First-principles data

PdCuSn2 (P-3m1), (11-20) surface, 8.2 Å film / r2SCAN+SOC / work function 4.5 eV
Co5Pt4, film, in (110) orientation,, about 11 Å thick ({100} on the underlying cubic axes), with Cu for the outermost Co / GGA-PBEsol / work function 5.2 eV
Ti3Mo3Al2(10-10) slab (R32), 6.1 Å film / GGA-PBEsol / work function 4.0 eV
NiCu3(110) slab (P4/mmm), 3.5 Å film / mBEEF / work function 4.8 eV
Mg3La3AuIn2(10-10) slab (P-62m), 6.6 Å film / r²SCAN / work function 2.7 eV
BaZnInGa2(010) slab (Imm2), 11.3 Å film / r²SCAN / work function 3.5 eV
Mg4Cu5Zn (P4/mmm), (110) surface, 8.7 Å film / GGA-PBEsol / work function 3.9 eV
ZrV4Ru5(110) slab (P4/mmm), 4.2 Å film / GGA-PBEsol / work function 4.5 eV
WMo (Fd-3m), (111) surface, 14.5 Å film / rev-vdW-DF2 / work function 4.4 eV
Rh5Sn(010) slab (C2/m), 5.8 Å film / r²SCAN / work function 4.9 eV
AuCu5(10-10) slab (P-62m), 7.8 Å film / GGA-PBEsol / work function 4.5 eV
VW2Cr3 (P4/mmm), (101) surface, 11.2 Å film / HISS / work function 3.9 eV
GeO2, film, in (001) orientation,, about 10 Å thick, with Se for the outermost O / r²SCAN / work function 4.9 eV
WSi2C3(010) slab (Imm2), 4.8 Å film / BLYP / work function 5.0 eV
Pd2Au2Bi (P4/mbm), (100) surface, 14.5 Å film / LDA / work function 5.1 eV
Sc3PtGa5(10-10) slab (P-62m), 5.7 Å film / GGA-PBEsol / work function 3.8 eV
Sc3Au2Cu(110) slab (P4/mmm), 11.7 Å film / r2SCAN+rVV10+SOC / work function 3.8 eV
Sc2TiRu3Si3 (Amm2), (010) surface, 11.6 Å film / rev-vdW-DF2 / work function 4.0 eV
Heusler ScNi2Ga(110) slab, 6.3 Å film / HSE12s / work function 4.0 eV
Y2PTe(11-20) slab (R-3m), 4.1 Å film / GAM / work function 3.0 eV
Mg2Y3Au3Zn(010) slab (Amm2), 6.5 Å film / HSE06 / work function 3.2 eV
W4Mo2C3(010) slab (Cm), 18.0 Å film / HSE06 / work function 4.6 eV
NbRu5(100) slab (Cmmm), 7.6 Å film / GGA-PBEsol / work function 4.7 eV
Pd4Cu3In2 (C2/m), (010) surface, 6.0 Å film / r²SCAN / work function 4.6 eV
HfCrSi(010) slab (Pnma), 6.8 Å film / r²SCAN / work function 4.1 eV
ZrPdIn2(001) slab (Cmcm), 10.4 Å film / GGA-PBEsol / work function 4.1 eV
V5Ga3(100) slab (I-4m2), 9.1 Å film / r2SCAN+SOC / work function 4.5 eV
W2C(11-20) slab (P-31m), 7.8 Å film / BEEF-vdW / work function 4.2 eV; vs observed: W2C (phase not stated): work function = 3.8 eV
Sc3Rh2In3(10-10) slab (P-62m), 12.8 Å film / r²SCAN / work function 3.5 eV
Ni3Fe(100) slab (P4/nmm), 7.3 Å film / r2SCAN+rVV10 / work function 4.3 eV
MgTaIrZn(110) slab (F-43m), 17.7 Å film / GGA-PBEsol / work function 4.4 eV
Ti3MoIr(001) slab (Cmcm), 8.8 Å film / r2SCAN+SOC / work function 4.5 eV